Computed values

Within SCAN, monoclinic sodium cyanamide (Na2CN2) (C2/m, monoclinic) (remark: doubtful: it includes the strain energy of another functional's geometry) is found to have a formation energy of -0.6 eV per atom.